Crystal & System & Theory & Remark & Electric quadrupole coupling constant C_Q of the O-17 nucleus [MHz] & η$_{Q}$ \\
\hline
a-InGaZnO$_{4}$ cooled at a rate of 3 × 10¹² K/s & O atom (bonded to 3 Ga; 3.97 Å from the defect) at interstitial H (charge -1; as a hydroxyl; nearest metals Ga at 2.4 Å, In at 2.4 Å, Zn at 2.4 Å, In at 2.7 Å and Ga at 3.4 Å) & DFT-r2SCAN & such values missed their lab check; a learned potential made the glass; metals trap two of the electrons, and in HSE06 such forms are almost never as stable as charge +1; includes a lasting rearrangement of the glass & 4.58 & 0.18 \\
amorphous InGaZnO_x (In/Ga/Zn molar ratio 2/1/1) & O atom (bonded to 1 In, 2 Ga and 1 Zn; 3.95 Å from the defect) at interstitial H (charge -1; as H on metal; nearest metals Ga at 1.6 Å, In at 2.1 Å, Ga at 2.9 Å, Ga at 3.3 Å and Ga at 3.7 Å) & DFT-r2SCAN & such values missed their lab check; a learned potential made the glass; usually not the lowest form at this charge; includes a lasting rearrangement of the glass & 2.95 & 0.60 \\